Crystal; Space group; Functional; Colour CIELAB (L*); Colour CIELAB (a*); Colour CIELAB (b*); Colour CIELAB (C*)
Y2Mg3Zn2 intermetallic; C2/m; r²SCAN; 81; 3; 2; 4